We ran r²SCAN+U on CoCmO3 (R-3c) and found that its ΔEf is -2.40 eV/atom.

We ran r2SCAN on MgIrIn (P42/mmc) and found that its ΔEf is -0.41 eV/atom.

We ran r2SCAN on LiLa2Rh4As3 (P-4m2) and found that its ΔEf is -1.03 eV/atom.

When Y5ScAg4 (P4/mmm) is calculated with r2SCAN, the ΔEf is -0.24 eV/atom.

When KSrCuF6 (P312) is calculated with r2SCAN, the ΔEf is -2.79 eV/atom.

We ran r2SCAN on Zr2Co12As7 (P-6) and found that its ΔEf is -0.34 eV/atom.

When Ba2GaSi3 (Fmmm) is calculated with r2SCAN, the ΔEf is -0.49 eV/atom.

When Y2SnSb (Cmcm) is calculated with r²SCAN+rVV10, the ΔEf is -1.13 eV/atom.